Computed values

Crystal  Symmetry  Case  Theory  Remark  Result
Si2N2O  Cmc21  F on O's site next to N on O's site, charge +1, spin 1/2, about Cs symmetry, nucleus: N with 3 Si at 1.72 to 1.73 Å, 2.76 Å from the atom with the most spin, mean of 2 alike  PBEsol on HSE06 geometries  -  ¹⁴N Fermi contact hyperfine constant 1.37 MHz; ¹⁴N anisotropic hyperfine constant b (A∥ = a + 2b) 3.01 MHz; ¹⁴N quadrupole coupling constant e²qQ/h -1.73 MHz; N↑ − N↓ in the atom's Voronoi cell 0.055 electrons
Si–N bond-breaking reaction between HF and Si(OH)3-NHSiH3 (silicon nitride in the cluster approximation) under aqueous conditions  -  no further explicit waters, etchant at 1 mol/L, associative path  LC-ωPBE-D3(BJ)/SMD//B3LYP-D4  this method missed its lab check  ΔG_RC relative to isolated reactants (T = 25 °C) 5.1 kJ/mol; relative Gibbs energy of TS1 (Si-F bond forming and H transfer, 25 °C, separated reactants taken as zero) 49.3 kJ/mol; ΔG of the adduct intermediate with respect to the separate reactants at 25 °C -40.3 kJ/mol; relative free energy of TS2 at 25 °C (Si-N cleavage, separated reactants taken as zero) -24.1 kJ/mol; ΔG of the product complex vs. separated reactants (25 °C) -55.0 kJ/mol
(100) silicon with a 2×1 dimer reconstruction and every dimer atom singly F-terminated  -  etch step (*Si)2(*SiF)SiF + NF3(g) → (*Si)(*SiF)SiF2 + *Si(NF2) (NF3 breaking the Si-Si back bond), 1.18 nm² cell  RPBE//r²SCAN+rVV10  not checked against measurements  E_ads of the reactant (negative if bound) 0.26 eV; reaction energy from separated reactants to product at the most favorable site found -0.99 eV
alpha-quartz SiO2  -  (F_{O}–Mg_{Si}) defect complex, net spin 1 μB at charge 0 and 0 μB at charge -1  HSE06  other motions may carry the capture; the carrier changes its orbital on the way; such barriers missed their lab check, and real ones can be far lower  Marcus barrier for valence-band hole capture by the -1 charge state 0.09 eV
interstitial hydrogen in amorphous indium germanium oxide (In:Ge = 5:1)  -  charge -1, as a hydroxyl whose O is bonded to In at 2.17 Å, In at 2.19 Å, In at 2.25 Å, with the next O 1.38 Å from H  r²SCAN  a learned potential made the glass; this method's wavenumbers just missed their lab check  O-H stretching mode frequency (harmonic) 2163 cm^-1; O–H distance 1.050 Å; q_Bader(H) 0.65 e
PbSe  Fm-3m  cleavage on the (100) plane, cut between atomic planes 3.09 Å apart, with Pb and Se outermost on both sides  PBEsol on rescaled r²SCAN geometries  not checked against measurements  ideal work of separation to form two surfaces relaxed with (1×1) periodicity 0.529 J m-2; unrelaxed work of separation (both surfaces combined) 0.617 J m-2; ideal cleavage strength (rigid separation, estimated at the opening where the r2SCAN stress peaks) 5.03 GPa
Zr on Mo's site in amorphous MoN  -  mean over sites  r²SCAN  not checked against measurements; a learned potential made the glass; the glass settled further at some sites; sites were chosen for an easy hop of the host's atom  barrier to jump into a neighbouring Mo vacancy 0.73 eV
decomposition of surface-bound HCOOH to surface-bound HCOO and H on Ir(211) with 12.8 coadsorbed F atoms per nm²  -  1.09 nm² cell  optB88-vdW//rev-vdW-DF2  not checked against measurements  ΔE of reaction with adsorbates at infinite separation 0.81 eV
Ru(0001), with a quarter layer of O in hcp hollows (2×2)  -  Zn atom (bonded to 2 C, and to Ru of the surface) of intact adsorbed ZnEt2, coverage 0.57 per nm²  PBEsol ΔSCF on r²SCAN+rVV10 geometries  not checked against measurements; at best metastable, as a reacted form is lower  work-function-corrected Zn 2p3/2 core-level shift relative to Zn bonded to 2 C in gaseous ZnEt2 (adsorbate-free surface Φ added) -1.81 eV
glassy Ga2O3  -  O atom (bonded to 3 Ga; 1.69 Å from the defect) at interstitial H (charge -1; as a hydroxyl; nearest metals Ga at 2.4 Å, Ga at 2.5 Å, Ga at 2.7 Å, Ga at 2.7 Å and Ga at 2.8 Å)  HSE06 on r²SCAN geometries  such values missed their lab check; a learned potential made the glass; metals trap two of the electrons  ¹⁷O quadrupole coupling constant (C_Q) 3.99 MHz
Ni2AuSn4  R-3m  (10-10) top surface, current along [-12-10], single crystal with fully diffuse surfaces  r²SCAN + a Boltzmann size-effect model  not checked against measurements; its bulk resistivity comes from a calculation that missed its lab check  thin-film resistivity at 295 K and 5 nm thickness 20.0 μΩ-cm; thin-film resistivity at 295 K and 10 nm thickness 14.1 μΩ-cm; thin-film resistivity at 295 K and 20 nm thickness 10.9 μΩ-cm
V_Al defect in the interface region of Al2O3 on Al0.25Ga0.75N(0001)  -  3.4 Å into the Al0.25Ga0.75N from interface 1, the Ga face, (0001), of Al0.25Ga0.75N against Al2O3, at a site bonded to 4 N  HSE06  one site in one model; shallow levels aren't counted; the defect moves or rebonds away from this site; a broken-symmetry spin state  stable charge state at the VBM of Al0.25Ga0.75N 4 e; q(E_F = E_CBM), Al0.25Ga0.75N -3 e